Simulation summary

B on Si's site in TiSi (space group Pnma) was studied in r2SCAN + defect scattering theory (remark: not checked against measurements; only the initial slope, as a whole at.% may add far less), where its orientationally averaged specific residual resistivity (dilute limit) equals 6.49 μΩ cm per at.%, its a-axis residual resistivity per atomic percent in the dilute limit equals 6.47 μΩ cm per at.%, its Δρ_0,b/c in the dilute limit equals 6.68 μΩ cm per at.% and its specific residual resistivity along the c axis (dilute limit) equals 6.32 μΩ cm per at.%.
Within PW6B95-D3(BJ)//ωB97X-D3(BJ), the gas-phase reaction Al(CH3CH(CH3)O)(CH3)2 + Si(OOH)(OSiH3)3 → Al(OOSi(OSiH3)3)(CH3)2 + CH3CH(CH3)OH (second reactant: a molecular model of a hydroperoxide; surface modeled: silica) (remark: not checked against measurements; the new group bends back onto the metal, which a surface may not allow) is found to have a heat of reaction ΔH at 298 K of -52.7 kJ mol⁻¹.
the reaction CH₂CHCHO* + O* → CH₂CHCO* + OH* on the Rh(111) surface was studied in RPBE//rev-vdW-DF2, where its transition-state energy relative to the separately adsorbed reactants equals 1.49 eV.
Within r2SCAN ΔSCF, a Ta atom (bonded to 3 O at 1.99 to 2.12 Å and 5 N at 2.19 to 2.52 Å; bonded to the added O; 0.5 Å outside the electrode's outer plane) at interstitial O (2.2 Å into the amorphous HfO2 from the electrode's outer plane) in a stack of TaN(001)/a-HfO₂/TaN(001) stack with 4.8 extra O atoms per nm² (remark: atoms' shifts narrowly missed their lab check; one small model of the interface; the stack has a lower, rebuilt form) is found to have a Ta 4f binding energy shift with respect to the same atom without the defect of 0.12 eV.